First-principles data

Within transition-state theory on rev-vdW-DF2//r2SCAN+rVV10, the reaction WF6 → WF5* + F* at a full inhibitor layer of acetic acid (bound by AcOH + NH2* → C2H3O2* + NH3; 4.3 per nm²), less one molecule per cell, on amorphous Si3N4 with 4.3 NH2 and 4.3 NH per nm² (1.16 nm² cell, gas at 10 Pa) (remark: not checked against measurements; its edge-sharing tetrahedra may be unusually reactive; one patch of a glass that a learned potential made; the product can fall back, so it assumes a further step that takes 1 s; the slab has a lower form; with estimated vibrations) is found to have a log10 of the net rate per site in s⁻¹, ignoring competing reactions (250 °C) of -5.5, a log10 of the net rate per site in s⁻¹, ignoring competing reactions (400 °C) of -7.0 and a log10 of the net rate per site in s⁻¹, ignoring competing reactions (550 °C) of -7.9.
Within transition-state theory on HSE06-D3(BJ)//r2SCAN+rVV10, the reaction O-H* + MoO2Cl2 → O-MoO2Cl* + HCl at a full inhibitor layer of HCOOH (bound by HCOOH + OH* → CHO2* + H2O; 4.1 per nm²), less one molecule per cell, on a-SiO2 slab with 4.1 surface OH per nm² (1.45 nm² slab cell, gas phase at 10 Pa) (remark: not checked against measurements; one patch of a glass that a learned potential made; the slab has a lower form; with estimated vibrations) is found to have a log10 of the net rate per site in s⁻¹, ignoring competing reactions (250 °C) of -4.2, a log10 of the net rate per site in s⁻¹, ignoring competing reactions (400 °C) of -3.5 and a log10 of the net rate per site in s⁻¹, ignoring competing reactions (550 °C) of -3.0.
Within transition-state theory on rev-vdW-DF2//r2SCAN+rVV10, the reaction [C2H6N]* + Hf(NEtMe)4 → NEtMe* + [C2H6N]Hf(NEtMe)3 (Hf(NEtMe)4 = tetrakis(ethylmethylamido)hafnium) at a full inhibitor layer of bis(dimethylamino)dimethylsilane (bound by SiMe2(NMe2)2 → SiC4H12N* + C2H6N*; 1.3 per nm²) on bare W(110) (1.48 nm² cell, gas at 10 Pa) (remark: not checked against measurements; from a constrained structure, not a true saddle; the final products' energy is unknown; with estimated vibrations) is found to have a log10 of the net rate per site in s⁻¹, ignoring competing reactions (150 °C) of -38.7, a log10 of the net rate per site in s⁻¹, ignoring competing reactions (250 °C) of -32.7 and a log10 of the net rate per site in s⁻¹, ignoring competing reactions (350 °C) of -28.6.
The reaction [C2H3O2]* + HfCp(NMe2)3 → NMe2* + [C2H3O2]Hf(C5H5)(NMe2)2* (HfCp(NMe2)3 = (cyclopentadienyl)tris(dimethylamido)hafnium) at a full inhibitor layer of acetic acid (bound by AcOH → C2H3O2* + ½ H2; 7.6 per nm²), less one molecule per cell, on bare Ru(0001) (1.57 nm² cell, gas at 10 Pa) was studied in transition-state theory on r2SCAN+rVV10 (remark: not checked against measurements; from a constrained structure, not a true saddle; the final products' energy is unknown; with estimated vibrations), where its log10 of the net rate per site in s⁻¹, ignoring competing reactions (150 °C) equals -43.4, its log10 of the net rate per site in s⁻¹, ignoring competing reactions (250 °C) equals -36.4 and its log10 of the net rate per site in s⁻¹, ignoring competing reactions (350 °C) equals -31.7.